Simulation summary

With DFT-PBEsol, we obtain for KNaCdSnS4 [I-4, tetragonal] a static dielectric constant of 10.
Calculations on AlB4N3P2 [Cm, monoclinic] with DFT-r2SCAN yield an enthalpy of formation of -0.5 eV/atom.
With DFT-r2SCAN, we obtain for AgMnAlTe3 [Cm] (remark: not the ground state) a magnetic moment of 0.8 μB per atom.
Calculations on CaFe2Si2 [Fmmm, orthorhombic] with HSEsol (remark: doubtful) yield a V/N of 16 Å³/atom.